Computed values

compound, symmetry, system, theory, remark, result
Ge₂Sb₂S₅, "Cm, #8", -, DFT (r2SCAN), -, formation energy -0.20 eV/atom
InGa2PAs2, Imm2, "(100) surface, 4.0 Å film", HSE06@PBE, -, electron affinity (EA) 3.47 eV
Ba₂SrO₃, "P-3m1, #164", "La at the Ba position, La doping level: 12.5%", PW91, -, theoretical largest E_g near the Fermi energy 2.216 eV; theoretical E_gap (HOMO-LUMO) 0.000 eV
TiCuAl₂, "P4/mmm, #123", "(110) surface, 6.0 Å thick film", rev-vdW-DF2, -, theoretical bandgap 0.00 eV
Sn₄PbS₃Te₂, "R3m, #160", "(11-20) surface, 6.5 Å thick film", PET-OMAD-S (machine-learned potential), -, γ_surf 0.48 J m⁻²
In₂Al₃Sb₂As₃, "Cm, #8", "Sn at the Sb position (next to 1 Al and 3 In), substitution level 1/6", DFT (r2SCAN), -, lattice parameter along the a axis 7.347 angstrom; lattice constant b 4.246 angstrom; c-axis lattice parameter 17.79 angstrom; average distance from the impurity site to the 4 nearest atoms 2.702 angstrom; ΔV/V (per-atom volumes) -0.267 %
NaSb3F10, P63, "neutral F vacancy (site 2 of 4), 28-atom cell, from the pure elements", WC, doubtful: it includes the strain energy of another functional's geometry, formation energy E_f 4.64 eV
MnCo, "Pm-3m, #221", "(110) surface, 6.0 Å thick film", DFT-PBEsol, -, electronic density of states near the Fermi level (within about 0.2 eV) 1.222 states/eV per atom; spin polarization near the Fermi level 26.33 %; maximum site-projected spin moment 3.034 μ_B